- Nb7Mn6(10-11) surface (R-3m), 8.4 Å slab: r²SCAN surface energy γ 2.35 J m-2
- Ba4N2HBr (R-3m), (11-20) surface, 4.0 Å film: TM (remark: doubtful: it includes the strain energy of another functional's geometry) surface energy γ 0.36 J m-2
- Ru2Rh(0001) surface (P-3m1), 12.8 Å slab: LDA (remark: doubtful: it includes the strain energy of another functional's geometry) surface energy γ 2.60 J m-2
- Tl2ZnF4 (I4/mmm), (100) surface, 10.3 Å film: PET-MAD-S 1.6 (machine-learned potential) surface energy γ 0.37 J m-2